First-principles data

clean Mo(110) surface, surface Mo atom (bonded to H and 10 Mo, and to Si of the adsorbate; level with the adsorbate-free surface's top heavy atom) beside intact adsorbed SiH2, coverage 0.89 × 10¹⁴ cm⁻² by PBEsol ΔSCF on r2SCAN+rVV10 geometries (remark: its lab check passed, but had no case like this; at best metastable, as a reacted form is lower) -> Mo 3d5/2 core-level binding energy relative to EF (calibrated against one experimental peak) 227.60 eV, XPS chemical shift of Mo 3d5/2 from the substrate component -0.29 eV